Computed values

| Crystal | Symmetry | System | Theory | Remark | Result |
|---|---|---|---|---|---|
| FeSiB | Cmcm | (131) surface | r²SCAN | on (131), nearest to Fe | barrier to splitting gaseous H2 in r2SCAN 0.14 eV |
| Ga<sub>3</sub>Sr<sub>4</sub>Si | Pmm2, #25 | (001) slab | r²SCAN | on the second side of (001), next to Ga and Sr | barrier to splitting gaseous H2 in r2SCAN 0.12 eV; transition-state energy for splitting H2 in r2SCAN 0.12 eV; energy of H2's fragments side by side in r2SCAN -0.93 eV |
| kesterite SnZnCu<sub>2</sub>Se<sub>4</sub> | - | (101) slab | r²SCAN | on the Cu side of (101), next to Cu | barrier to splitting gaseous H2 in r2SCAN 0.827 eV; energy of H2's fragments side by side in r2SCAN 0.75 eV; transition-state energy for splitting H2 in r2SCAN 0.83 eV |
| AgIn3P2Te2 | P-4m2 | (114) surface | r²SCAN | on (114), next to In and P | barrier to splitting gaseous H2 in r2SCAN 0.812 eV; barrier to splitting adsorbed H2 in r2SCAN 0.87 eV; transition-state energy for splitting H2 in r2SCAN 0.81 eV; energy of H2's fragments side by side in r2SCAN -0.35 eV |
| ZrMg<sub>8</sub> | I4/mmm, #139 | (110) slab | r²SCAN | on (110), nearest to Mg | barrier to splitting gaseous H2 in r2SCAN 0.701 eV; transition-state energy for splitting H2 in r2SCAN 0.70 eV |
| In<sub>3</sub>Ba<sub>7</sub>O<sub>2</sub> | Cmmm, #65 | (010) slab | r²SCAN | on the BaIn side of (010), next to Ba | barrier to splitting gaseous H2 in r2SCAN 0.179 eV |
| GaCaN | P4/nmm, #129 | (001) slab | r²SCAN | on (001), nearest to Ca and N | barrier to splitting gaseous H2 in r2SCAN 0.155 eV; barrier to splitting adsorbed H2 in r2SCAN 0.22 eV; transition-state energy for splitting H2 in r2SCAN 0.15 eV |
| wurtzite AlAs | P6<sub>3</sub>mc, #186 | (10-10) slab | r²SCAN | on (10−10), next to Al and As | barrier to splitting gaseous H2 in r2SCAN 0.812 eV; transition-state energy for splitting H2 in r2SCAN 0.81 eV; energy of H2's fragments side by side in r2SCAN -0.42 eV |
| Ga<sub>2</sub>Mn<sub>6</sub>N | P4/mmm, #123 | (001) slab | r²SCAN | on the Mn2N side of (001), next to Mn | barrier to splitting gaseous H2 in r2SCAN 0.44 eV; energy of H2's fragments side by side in r2SCAN 0.05 eV; transition-state energy for splitting H2 in r2SCAN 0.44 eV |
| LuU2O2Se3 | I4/mmm | (001) surface | r²SCAN | on the Se side of (001), next to Se and U | barrier to splitting gaseous H2 in r2SCAN 1.918 eV; energy of H2's fragments side by side in r2SCAN 1.80 eV; transition-state energy for splitting H2 in r2SCAN 1.92 eV |
| YPbO | P4/nmm, #129 | (001) slab | r²SCAN | on the Y side of (001), nearest to Y | barrier to splitting gaseous H2 in r2SCAN 0.139 eV |
| Mn4N3 | P4/mmm | (110) surface | r²SCAN | on (110), next to Mn | barrier to splitting gaseous H2 in r2SCAN 0.506 eV; transition-state energy for splitting H2 in r2SCAN 0.51 eV; energy of H2's fragments side by side in r2SCAN -0.10 eV |
| Cu2HgSnSe3S | Cm | (001) surface | r²SCAN | on the first side of (001), next to Cu and S | barrier to splitting gaseous H2 in r2SCAN 1.519 eV; energy of H2's fragments side by side in r2SCAN 1.41 eV; transition-state energy for splitting H2 in r2SCAN 1.52 eV |
| NiAs-type TiSb | P6<sub>3</sub>/mmc, #194 | (10-10) slab | r²SCAN | on (10−10), with the saddle 0.31 eV below the gas | barrier to splitting gaseous H2 in r2SCAN 0 eV |
| Y3Ni2Ga9 | Immm | (123) surface | r²SCAN | on (123), next to Ga and Y | barrier to splitting gaseous H2 in r2SCAN 0.06 eV |
| CdAs<sub>2</sub> | P4<sub>1</sub>2<sub>1</sub>2, #92 | (001) slab | r²SCAN | on (001), next to As and Cd | barrier to splitting gaseous H2 in r2SCAN 1.066 eV; energy of H2's fragments side by side in r2SCAN 0.42 eV; transition-state energy for splitting H2 in r2SCAN 1.07 eV |